sodium lithium manganese oxide (Na$_{13}$LiMn$_2$O$_9$) in P3, No. 143 by PBE+U -> E$_f$ -1.59 eV atom⁻¹
ZrTi3S8 in C222 by r²SCAN -> d$_{max}$ from Zr to its first coordination shell 2.523 Å